Calculated properties

- wurtzite aluminum nitride, vacancy–Ge defect pair (Vac_{N}–Ge_{Al}), charge -3, spin 1/2, about Cs symmetry, nucleus: N with 4 Al at 1.80 to 2.14 Å, 3.0 Å from the atom with the most spin: DD-PBE0 on HSE06 geometries isotropic hyperfine parameter A_iso of ¹⁴N 4.86 MHz, axial part b of the ¹⁴N hyperfine interaction (A∥ = a_iso + 2b) 1.08 MHz, ¹⁴N quadrupole coupling constant e²qQ/h -0.52 MHz, net spin within the atom's Voronoi cell 0.022 electrons